First-principles data

Co4Fe8Y (space group I4/mmm) | DFT-r2SCAN | calculated energy gap: 0.00 eV
Ba3Cu2Cd2Sb4 (space group P-3m1) | DFT-HSE06 | calculated energy gap: 0.64 eV
Ag2HgP2 (space group Cmcm) | DFT-HSE06 | calculated energy gap: 0.55 eV
lithium orthoantimonate (space group Cmmm) | DFT-HSE06 | calculated energy gap: 4.27 eV
Ba2CdAu2O6 (space group P2/m), no spin | r2SCAN+rVV10 | calculated energy gap: 1.79 eV
Cs3S4Ti (space group Pmm2) | DFT-HSE06 | calculated energy gap: 2.06 eV
Cs3AuPb2Ge2 (space group Pmmn) | r2SCAN+rVV10 | calculated energy gap: 0.83 eV
defect chalcopyrite zinc gallium selenide | DD-RSH-CAM with spin-orbit coupling | calculated energy gap: 2.84 eV [expt.: band gap = 2.2 eV (defect chalcopyrite, 298 K, approximate)]